Crystal & Symmetry & Functional & Remark & Result \\
\hline
GaAlHf$_8$Ge$_2$B$_4$ & Imm2 & r2SCAN meta-GGA & doubtful: the cells may differ in a second way, such as a distortion that only some of them made, so their differences needn't come from the stated change & mean Ga–neighbor distance (6 nearest neighbors) 2.935 angstrom; mean Al–neighbor distance (6 nearest neighbors) 2.917 angstrom \\
NbGaO$_4$ & P2/c & r2SCAN meta-GGA & - & mean Ga–neighbor distance (6 nearest neighbors) 1.993 angstrom \\
TiGaAlO$_5$ & Cmc2$_1$ & r2SCAN meta-GGA & - & mean Ga–neighbor distance (6 nearest neighbors) 2.005 angstrom \\